LDA run on NiCdF6 in R-3 (remark: doubtful: it includes the strain energy of another functional's geometry) finished: formation energy per atom = -1.9 eV atom⁻¹
LDA run on MnCr6Al6 in Immm (remark: doubtful: it includes the strain energy of another functional's geometry) finished: formation energy per atom = 0.1 eV atom⁻¹
SOGGA11 run on LiCa2AgP2 in P-6m2 finished: formation energy per atom = -1.0 eV atom⁻¹
r²SCAN+rVV10 run on Bi7SbTe12 in Pm (remark: doubtful: it includes the strain energy of another functional's geometry) finished: formation energy per atom = -0.2 eV atom⁻¹
rev-vdW-DF2 run on ZrSc2Pt3Zn3 in Amm2 (remark: doubtful: it includes the strain energy of another functional's geometry) finished: formation energy per atom = -0.9 eV atom⁻¹
LDA run on Ir5Ni2Si2Ge2 in P3m1 finished: formation energy per atom = -0.3 eV atom⁻¹
LDA run on GeSc2S2Te2 in Pmm2 (remark: doubtful: it includes the strain energy of another functional's geometry) finished: formation energy per atom = -1.1 eV atom⁻¹
r2SCAN run on Ag3AuIn5Sn3 in Cm finished: formation energy per atom = -0.1 eV atom⁻¹
PBEsol run on FeCo2Rh in I-4m2 finished: formation energy per atom = 0.1 eV atom⁻¹
PBEsol run on RhNi6AgAl8 in Cmmm finished: formation energy per atom = -0.6 eV atom⁻¹
r2SCAN run on InGeTe2 in Imma finished: formation energy per atom = -0.2 eV atom⁻¹
r2SCAN run on LiMgLa2Ir2Si4 in C222 finished: formation energy per atom = -0.8 eV atom⁻¹
HSE06 run on Co2SeS in P-3m1 (remark: doubtful: it includes the strain energy of another functional's geometry) finished: formation energy per atom = -0.1 eV atom⁻¹
HSE06 run on ScCsTe2O8 in P-3m1 finished: formation energy per atom = -1.6 eV atom⁻¹
PBEsol run on PdAu2CuIn2 in P3m1 finished: formation energy per atom = -0.2 eV atom⁻¹
PET-OMAD-S (machine-learned potential) run on Y2ScGaN4 in Cmmm finished: formation energy per atom = -1.4 eV atom⁻¹
r2SCAN run on MgBH5 in C2/c finished: formation energy per atom = -0.2 eV atom⁻¹
vdW-DF-cx run on MgMnF6 in P312 (remark: doubtful: it includes the strain energy of another functional's geometry) finished: formation energy per atom = -2.9 eV atom⁻¹
HSE06+D3(BJ) run on alpha-KrF2 (remark: doubtful: it includes the strain energy of another functional's geometry) finished: formation energy per atom = 0.0 eV atom⁻¹ [experiment: KrF2 (solid): formation enthalpy = 18.8 kJ/mol (298 K)]
r2SCAN run on HfNbLiCuSn4 in Pmm2 finished: formation energy per atom = -0.2 eV atom⁻¹
LDA run on Zr2Pt3 in I4/mmm (remark: doubtful: it includes the strain energy of another functional's geometry) finished: formation energy per atom = -1.1 eV atom⁻¹
r2SCAN run on Hf6VSb2 in P-62m finished: formation energy per atom = -0.4 eV atom⁻¹
LDA run on CoPt6Ni in P4/mmm finished: formation energy per atom = -0.1 eV atom⁻¹
HSE06 run on CsCuIrCl6 in P312 (remark: doubtful: it includes the strain energy of another functional's geometry) finished: formation energy per atom = -0.9 eV atom⁻¹